monoclinic NaTlAs [C2/m] was studied in DFT-LDA (remark: doubtful: it includes the strain energy of another functional's geometry), where its E$_{f}$ equals -0.18 eV/atom.
Within r2SCAN meta-GGA, Ca3BiClBr2 [P4/mmm] is found to have an E$_{f}$ of -1.98 eV/atom.